Calculated properties

Compound & Symmetry & Case & Functional & Remark & Result \\
\hline
formation of the [Ag(C$_{2}$O$_{4}$)(H$_{2}$O)$_{2}$]⁻ anion by H⁺ release from aqueous [Ag(C$_{2}$HO$_{4}$)(H$_{2}$O)$_{2}$] & - & ligand, in any protonation state: oxalate & r2SCAN-D4/SMD//B3LYP-D4 with no outer waters and a literature proton hydration energy & the same calculation in ωB97M-V/SMD missed its lab check; the method's mean absolute error on like measurements is 4.0 log units & acid ionization constant (pK_a) at 25 °C 4.8 \\
low-density amorphous InGaZnO$_{4}$ (5.53 g/cm³) & - & O atom (neighbours Zn at 1.88 Å (which has 4 O), In at 2.07 Å (4 O), In at 2.18 Å (5 O); 3.01 Å from the defect) at an O vacancy with one H 2.6 Å away (charge 0; as H on metal; the missing O was bonded to 4 In; the metals nearest to the vacant site are In at 2.1 Å, In at 2.2 Å, In at 2.6 Å, In at 2.7 Å and Ga at 3.6 Å) & r²SCAN & a learned potential made the glass; this form is never the stable one in HSE06 & s-orbital spin population in the atom's PAW sphere 0.003 electrons; p-orbital spin population in the atom's PAW sphere 0.055 electrons \\
the transition state in the aqueous cleavage of the B-O bond of [BF3-OSiH3]⁻ (a cluster model of borosilicate glass) by acid hydrolysis with H3O⁺ & - & 3 further explicit waters, etchant at 1 mol/L, direct path with no adduct; at this point: B-O forms, B-O breaks and H transfer & ωB97M-V/SMD//B3LYP-D4 & - & bond order (Wiberg) of the B–O linkage to the departing fragment 0.11; IAO-derived charge of the boron center 1.15 e; charge of the departing O atom in the intrinsic atomic orbital basis -0.90 e; Wiberg bond order of the B–O bond being formed 0.13 \\
gaseous RhOI2 & - & name: diiodooxorhodium & CCSD(T)//ωB97X-D3(BJ) & not checked against measurements; this method's vertical and adiabatic electronic energies are in an impossible order, so at least one is poor & IP_vert 9.06 eV; adiabatic ionization potential with rearrangement of the cation 9.53 eV \\
HfZrO$_{4}$ & Pc & pair made of hafnium-site magnesium and hafnium-site strontium, polar orthorhombic phase, Hf and Zr in alternate (001) planes, charge -1, spin 1/2, about C1 symmetry, nucleus: O with 1 O at 1.33 Å, 1 Mg at 2.13 Å and 1 Zr at 2.27 Å, with the most spin & DD-PBE0 on HSE06 geometries & this charge is never the stable one & isotropic hyperfine parameter a for ¹⁷O -35.3 MHz; uniaxial hyperfine constant b of the oxygen-17 nucleus (A∥ = a + 2b) -78.4 MHz; ¹⁷O quadrupolar coupling constant C$_{Q}$ -14.8 MHz; net unpaired spin inside the atomic Voronoi polyhedron 0.440 electrons \\
interstitial H near the interface of SiO2 on the polar faces of Al0.25Ga0.75N & - & 1.5 Å into the amorphous SiO2 from interface 1, the metal face, (0001), of Al0.25Ga0.75N against SiO2, bonded to 1 O at charge +1, bonded to 1 Ga at charge -1 & TASK & one site in one model; the H stays a proton, with its electrons on the stack's own atoms; the same calculation in HSE06 missed its lab check & effective correlation energy U (negative for negative-U behavior), charge state 0 -2.26 eV \\
4H-SiC & - & pair made of carbon-site oxygen and a silicon-on-carbon antisite, minimum-energy configuration at every charge state & DD-r2SCAN & not checked against measurements & algebraically smallest eigenvalue of P$_{ij}$, the elastic dipole tensor, in the 0 charge state (positive if the crystal expands) 8.8 eV; intermediate eigenvalue of the elastic dipole tensor in charge state 0 (positive for lattice expansion) 25.3 eV; largest eigenvalue of the defect force-dipole tensor at charge 0 (positive when the defect expands the lattice) 41.1 eV \\
Si(100)-(2×1), with one H on each dimer atom & - & band of the Mo-N stretch of N bonded to two C and Mo (mixed with the skeletal bend at Mo bonded to three N and Si; symmetric N-C stretch of CH3 bonded to N; one mode per cell) at the reacting site after the step Si-H* + Mo(NtBu)2(NMe2)2 → Si-Mo(NtBu)2(NMe2)* + HNMe2, 1.2 nm² cell & rev-vdW-DF2 & not checked against measurements; the product may have lower forms & IR intensity per cell from the dynamic dipole normal to the surface 0.1 km/mol \\